DFT results

Within LDA, orthorhombic CuSbSnS4 (space group Imma) is found to have a density of states within about 0.4 eV of the Fermi level of 0.265 states/eV per atom. Potassium replacing lanthanum (3-fold site) in orthorhombic La7Pt2Te2 (space group Imm2) (1 in 21) was studied in HISS, where its density of states within about 0.4 eV of the Fermi level equals 0.751 states/eV per atom. monoclinic CaMg2Cu2 (space group C2/m) was studied in LDA, where its density of states within about 0.4 eV of the Fermi level equals 0.436 states/eV per atom. Within PBEsol, Co substituting for Fe in Fe2Ni7 (space group P-62m) (1 in 6) is found to have a density of states within about 0.4 eV of the Fermi level of 1.107 states/eV per atom, a spin polarisation near the Fermi level of -54.63 %, a net spin moment of the cell of 28.07 μB and a largest spin moment on one atom of 2.697 μB. Within r2SCAN, indium replacing silicon (4-fold site) in orthorhombic Ca2Rh4AlSi3 (space group C222) (1 in 9) is found to have a density of states within about 0.4 eV of the Fermi level of 0.405 states/eV per atom. Aluminum replacing tin (6-fold site) in rhombohedral Pt2AuSn4 (space group R-3m) (1 in 16) was studied in HSE06, where its density of states within about 0.4 eV of the Fermi level equals 0.286 states/eV per atom. NbMoSn4 (space group I4/mcm) was studied in WC, where its density of states within about 0.4 eV of the Fermi level equals 0.601 states/eV per atom. Within HSE06, tetragonal PtNi3Al4 (space group I4/mmm) is found to have a density of states within about 0.4 eV of the Fermi level of 0.298 states/eV per atom. Pt substituting for Ni in CoNi2Cu3Al6 (space group Cmmm) (1 in 4) was studied in PBEsol, where its density of states within about 0.4 eV of the Fermi level equals 0.325 states/eV per atom and its spin polarisation near the Fermi level equals -2.33 %. Within r2SCAN+SOC, monoclinic Y25Sb5Se19Cl (space group C2) is found to have a density of states within about 0.4 eV of the Fermi level of 0.476 states/eV per atom. Within MS1, a neutral vacancy on the palladium sublattice in monoclinic Pd2Ag5 (space group C2/m) (28-atom cell) is found to have a density of states within about 0.4 eV of the Fermi level of 0.288 states/eV per atom. Within rMS-RPBEl, trigonal Co2AgCu2 (space group P3m1) is found to have a density of states within about 0.4 eV of the Fermi level of 0.567 states/eV per atom, a spin polarisation near the Fermi level of -45.32 % and a largest spin moment on one atom of 1.862 μB.